Calculated properties

inverse spinel magnesium gallate [Imma], no spin
functional: r2SCAN+U
formation enthalpy: -2.47 eV atom⁻¹

WMoO6 [Pc]
functional: r2SCAN+U
density: 5.92 g/cm^3
energy relative to competing phases: 4 meV/atom

V2FeB6 [P6/mmm], no spin
functional: DFT (PBE)
theoretical band gap: 0.00 eV

NbMo [Cmmm]
functional: the RPA on formation and cohesion (on PBEsol's orbitals)
ACFDT-RPA formation energy: -0.08 eV atom⁻¹

CsAgH2 [Fd-3m]
functional: DFT (r2SCAN)
total magnetic moment per atom: 0.00 μ_B/atom

BiRhTe [P213]
functional: DFT (PBE)
formation enthalpy: -0.36 eV atom⁻¹

Ba2CrOsO6 [Fm-3m], transition: Curie
functional: PBE linear response, mean field
T_C^MFA (linear response): 903 K

BaLa2MnS5 [I4/mcm]
functional: DFT (r2SCAN)
formation enthalpy: -2.22 eV atom⁻¹

TlVF3 [P63mc]
functional: r2SCAN+U
largest site-resolved magnetic moment: 2.21 Bohr magnetons
volume magnetization μ_0M: 0.00 T
energy of the lowest non-ferromagnetic order relative to the ferromagnetic state: -92.9 meV per magnetic atom

NdNi4B [P6/mmm]
functional: DFT (PBE)
B_0: 150 GPa

EuPtBi [Pnma]
functional: DFT (PBE)
total magnetic moment per atom: 0.00 μ_B/atom

Ni2GaAl [Fm-3m], compare: mixture
functional: RPBE
GGA-RPBE atomic volume: 12.56 A^3/atom
E_form (GGA-RPBE): -0.484 eV atom⁻¹

Zr9Ti [Amm2]
functional: DFT (r2SCAN)
density: 6.30 g/cm^3
energy relative to competing phases: 34 meV/atom
cohesive energy: 5.56 eV atom⁻¹
N(E_F): 0.79 per eV per atom

cesium hexachlorotantalate(V) [P312]
functional: DFT (r2SCAN)
total magnetic moment per atom: 0.00 μ_B/atom

vanadium dioxyfluoride [P3_2]
functional: r2SCAN+U
density: 3.30 g/cm^3

Zr5BeSb3 [P6_3/mcm]
functional: DFT (r2SCAN)
formation enthalpy: -0.79 eV atom⁻¹

CuPt-ordered InGaP2
functional: DD-RSH-CAM with spin-orbit coupling
theoretical band gap: 1.52 eV
experiment: band gap = 1.85 eV (CuPt-ordered, 298 K, ordered alloy, smallest gap observed)

FeSeS [P2_1/c]
functional: DFT (r2SCAN)
shear modulus μ: 116 GPa
elastic modulus (E): 272 GPa

Sr2CrVO6 [Fm-3m]
functional: DFT (r2SCAN)
density: 5.52 g/cm^3
cohesive energy: 5.81 eV atom⁻¹

Fe2B2O5 [P-1]
functional: r2SCAN+U
density: 3.88 g/cm^3
energy relative to competing phases: 7 meV/atom

KScS2 [P6_3/mmc]
functional: r2SCAN+rVV10
total magnetic moment per atom: 0.00 μ_B/atom

CoFeO3 [R3c]
functional: DFT (r2SCAN)
mean atomic volume: 9.2 A^3/atom

BiOsS [P21/c]
functional: r2SCAN+rVV10
mean atomic volume: 19.6 A^3/atom

Rb3Ca2Br7 [I4/mmm]
functional: G0W0 with the Bethe-Salpeter equation (from r2SCAN)
remark: estimated for the indirect exciton, with the direct one at 6.42 eV
theoretical optical bandgap at the G0W0/BSE level: 6.18 eV